Calculated properties

- H interstitial at the Σ3 (112)[1-10] symmetric tilt grain boundary in CsCl-type NiAl, most energetically favourable site, 1 impurity atom per 0.80 nm²: DFT (r2SCAN) shortest H-Ni distance from the solute 1.58 Å, shortest H-Al distance from the solute 2.08 Å, Q_Bader(H solute) -0.59 e, Voronoi cell volume of the H solute 7.1 Å3